First-principles data

Calculations on the B–vacancy complex (B_Ge–V_Si) in zinc blende Si0.5Ge0.5 (F-43m, cubic) (an ordered alloy, charge 0, spin 1/2, about Cs symmetry, nucleus: Si with 4 Ge at 2.39 to 2.43 Å, 5.95 Å from the atom with the most spin, mean of 2 alike) with DD-PBE0 on HSE06 geometries (remark: the isotropic part lacks core polarization) yield a ²⁹Si isotropic hyperfine coupling constant of -17.7 MHz and an anisotropic HF interaction constant b for ²⁹Si (defined by A∥ = a + 2b) of -4.15 MHz.
Calculations on the Ga–Fe complex (Ga_Si–Fe_i) in elemental silicon (Si) (charge +1, spin 2, about Cs symmetry, nucleus: Si with 4 Si at 2.36 to 2.40 Å and 1 Fe at 2.89 Å, 2.89 Å from the atom with the most spin, mean of 2 alike) with PBEsol on HSE06 geometries (remark: the isotropic part lacks core polarization) yield a ²⁹Si isotropic hyperfine coupling constant of -5.32 MHz and an anisotropic HF interaction constant b for ²⁹Si (defined by A∥ = a + 2b) of -0.52 MHz.
Calculations on the B–F complex (B_C–F_C) in 4H-carborundum (P63mc, hexagonal) (4H polytype, charge +1, spin 1/2, on the quasi-cubic site of C and the quasi-cubic site of C, about C1 symmetry, nucleus: Si with 3 C at 1.84 to 1.86 Å, with the most spin) with r2SCAN on HSE06 geometries (remark: this charge is never the stable one; the isotropic part lacks core polarization) yield a ²⁹Si isotropic hyperfine coupling constant of -215 MHz and an anisotropic HF interaction constant b for ²⁹Si (defined by A∥ = a + 2b) of -44.9 MHz.
With r2SCAN on HSE06 geometries, we obtain for Pb on Si's site in alpha-quartz SiO2 (P3221) (charge +1, spin 1/2, about C1 symmetry, nucleus: Si with 4 O at 1.60 to 1.64 Å, 3.35 Å from the atom with the most spin) (remark: HSE06, which gave the structure, may spread the hole too far; the isotropic part lacks core polarization) a ²⁹Si isotropic hyperfine coupling constant of 3.69 MHz and an anisotropic HF interaction constant b for ²⁹Si (defined by A∥ = a + 2b) of -0.35 MHz.
Calculations on As on N's site in beta-Si3N4 (P63/m) (charge -3, spin 1/2, on the N site with 3 Si at a mean 1.74 Å, about C1 symmetry, nucleus: Si with 4 N at 1.71 to 1.75 Å, 3.44 Å from the atom with the most spin) with PBEsol on HSE06 geometries (remark: this charge is never the stable one; the isotropic part lacks core polarization) yield a ²⁹Si isotropic hyperfine coupling constant of -12.7 MHz and an anisotropic HF interaction constant b for ²⁹Si (defined by A∥ = a + 2b) of -1.27 MHz.